DFT results

ruthenium acetylacetonate Ru(acac)3 on ruthenium (0001) precovered with aluminum at 13.2 atoms/nm² (1.59 nm² cell, acac: acetylacetonate) was studied in rev-vdW-DF2 (remark: the search may have missed a lower arrangement of the layer), where its longest C-C bond length in the adsorbate equals 1.51 Å, its longest ruthenium-oxygen bond length in the adsorbate equals 2.02 Å and its longest carbon-oxygen bond length in the adsorbate equals 1.29 Å.
Within rev-vdW-DF2, C6H6 adsorbed on Si-terminated TiSi(210) (axes b < c < a) is found to have a longest C-C bond length in the adsorbate of 1.40 Å.
cyclo-CH2CH2CH2CH2CHCH adsorbed on Cu(111) was studied in rev-vdW-DF2, where its longest C-C bond length in the adsorbate equals 1.53 Å.
Si(CH3)3(N(C(CH3)(NCH(CH3)2))(CH(CH3)2)) adsorbed on Co(0001) was studied in rev-vdW-DF2, where its longest C-C bond length in the adsorbate equals 1.53 Å, its longest carbon-nitrogen bond length in the adsorbate equals 1.48 Å, its d_N–Si of the adsorbed species equals 1.80 Å and its longest silicon-carbon bond length in the adsorbate equals 1.89 Å.
Within rev-vdW-DF2, Ti(N(CH3)2)CpN adsorbed on N/Ti-terminated TiN(100) is found to have a longest C-C bond length in the adsorbate of 1.44 Å.
Within rev-vdW-DF2, Ta(CH3CH(CH2)CH3)I4* on Al-terminated Al3Ta(110) (remark: some starts fell apart, so it may be short-lived) is found to have a longest C-C bond length in the adsorbate of 1.56 Å and a longest tantalum-iodine bond length in the adsorbate of 3.21 Å.
cyclo[CH(SiI2)CHCHCHCH] adsorbed on Si-terminated tetragonal MoSi2(112) was studied in rev-vdW-DF2 (remark: the surface itself rearranges), where its longest C-C bond length in the adsorbate equals 1.56 Å.
Within rev-vdW-DF2, Ir(C2H4)2(acac) adsorbed on Ir(211) precovered with 4.4 Al per nm² (1.82 nm² cell, acac: acetylacetonate) (remark: an adsorbed state may be short-lived) is found to have a longest C-C bond length in the adsorbate of 1.51 Å, a longest iridium-oxygen bond length in the adsorbate of 2.16 Å and a longest carbon-oxygen bond length in the adsorbate of 1.44 Å.
Cu(hfac)2 adsorbed on Al-terminated θ-CuAl2(001) precovered with 2.7 CH3 per nm² (1.83 nm² cell, hfac: hexafluoroacetylacetonate) was studied in rev-vdW-DF2 (remark: the surface itself rearranges; it may split as it lands), where its longest C-C bond length in the adsorbate equals 1.53 Å and its longest carbon-fluorine bond length in the adsorbate equals 1.38 Å.
Within rev-vdW-DF2, SiCl2OC(CH3)(CHC(CH3)(O)) adsorbed on Si-terminated CoSi2(111) is found to have a longest C-C bond length in the adsorbate of 1.52 Å, a longest carbon-oxygen bond length in the adsorbate of 1.44 Å, a d_O–Si of the adsorbed species of 1.66 Å and a longest silicon-chlorine bond length in the adsorbate of 2.22 Å.
Ti(CH3CH(CH2)CH3)CpCl2 adsorbed on Al-terminated Al3Ti(110) was studied in rev-vdW-DF2, where its longest C-C bond length in the adsorbate equals 1.55 Å and its longest titanium-chlorine bond length in the adsorbate equals 2.44 Å.
Within rev-vdW-DF2, Al(acac)I adsorbed on Al/Ir-terminated IrAl(110) (acac: acetylacetonate) is found to have a longest C-C bond length in the adsorbate of 1.53 Å, a longest aluminum-oxygen bond length in the adsorbate of 1.84 Å, a longest carbon-oxygen bond length in the adsorbate of 1.48 Å and a d_Al–I of the adsorbed species of 2.66 Å.